Computed values

Pm-3m BaZrO3(110) on Fd-3m Y2Ti2O7(110) by r2SCAN+rVV10 with HSE06 band edges → valence band offset E$_{v}$(BaZrO$_{3}$) − E$_{v}$(Y$_{2}$Ti$_{2}$O$_{7}$) 0.321 eV, conduction band offset E$_{c}$(BaZrO$_{3}$) − E$_{c}$(Y$_{2}$Ti$_{2}$O$_{7}$) 0.498 eV
Fm-3m CaSe(100) on P21/c As2Se3(010) by r2SCAN+rVV10 with HSE06 band edges → valence band offset E$_{v}$(CaSe) − E$_{v}$(As$_{2}$Se$_{3}$) 0.266 eV, conduction band offset E$_{c}$(CaSe) − E$_{c}$(As$_{2}$Se$_{3}$) 1.15 eV
CoPt–SiO$_{2}$ interface by r2SCAN with HSE06 band edges (remark: a learned potential made the glass; doubtful) → Schottky barrier Φ$_{p}$ 4.41 eV
SiS$_{2}$(100)/CdTe(111)B by r2SCAN+rVV10 → work of interfacial separation 0.179 J/m², shortest distance across the interface 2.76 Å, interface dipole -0.760 eV
KF(100)/BaZnF$_{4}$(110) heterojunction by r2SCAN+rVV10 with HSE06 band edges → valence band offset E$_{v}$(KF) − E$_{v}$(BaZnF$_{4}$) -0.682 eV, conduction band offset E$_{c}$(KF) − E$_{c}$(BaZnF$_{4}$) 0.552 eV
cubic ZnS(110)/TiO$_{2}$(110) [P4$_{2}$/mnm] heterojunction, coincidence cell 2 by r2SCAN+rVV10 with HSE06 band edges → valence band offset E$_{v}$(ZnS) − E$_{v}$(TiO$_{2}$) 1.86 eV, conduction band offset E$_{c}$(ZnS) − E$_{c}$(TiO$_{2}$) 1.89 eV
LaOCl(001)/CaHI(001) heterojunction by r2SCAN+rVV10 with HSE06 band edges → valence band offset E$_{v}$(LaOCl) − E$_{v}$(CaHI) -1.15 eV, conduction band offset E$_{c}$(LaOCl) − E$_{c}$(CaHI) 0.537 eV
Au(110)/K$_{2}$Te(110), coincidence cell 2 by r2SCAN+rVV10 → shortest distance across the interface 2.78 Å, interface dipole 2.02 eV
KBr(110)/RbLaO$_{2}$(0001), coincidence cell 2 by r2SCAN+rVV10 → work of interfacial separation 0.226 J/m², shortest distance across the interface 3.30 Å, interface dipole 0.236 eV
Au(111)/CdBr$_{2}$(0001) [4H polytype] by r2SCAN+rVV10 → shortest distance across the interface 3.21 Å, interface dipole 0.587 eV
NdSe$_{2}$(100)/PbS(100) heterojunction by r2SCAN+rVV10 with HSE06 band edges (remark: 4f levels left out) → valence band offset E$_{v}$(NdSe$_{2}$) − E$_{v}$(PbS) 0.161 eV, conduction band offset E$_{c}$(NdSe$_{2}$) − E$_{c}$(PbS) 0.162 eV
intermetallic W$_{3}$Mn$_{2}$Al [P$\bar{3}$m1] by r2SCAN → net magnetic moment μ 0.81 μB/atom